Simulation summary

When the point defect Be(i) in CoCN2 [P63/mmc] is calculated with r2SCAN, the binding energy (BE) of one additional Be atom is 0.06 eV, the relaxation volume of one Be interstitial is 6.7 Å3 and the net spin moment change of the simulation cell after inserting one beryllium atom is 2 Bohr magnetons.
We ran r2SCAN on In2GeS [I-42d] and found that its volume is 27.8 Å3/atom.